DFT results

Crystal  Symmetry  System  Method  Remark  Result
Pt₃Rh  I4/mmm, #139  -  r²SCAN  -  cell length a 3.903 angstrom; cell length c 7.821 angstrom
C₃CoS₆Ta₆  C2/m, #12  neutral V_Ta defect (6-fold site), 32 atoms per supercell  GGA-PBEsol  -  near-Fermi-level density of states (DOS, window half-width ≈ 0.4 eV) 0.385 states/eV per atom; net spin magnetisation per cell 0.000 μ_B; maximum site-projected spin moment 0.000 μ_B
CaMgSc2Zn4  R-3m  -  SevenNet-0 (machine-learned potential)  -  B0 60 GPa
Cu10Sn3  P63/m  Li substituting for Cu (site 1 of 4), 1 in 20  WC  doubtful: it includes the strain energy of another functional's geometry  energy of substitution -0.7 eV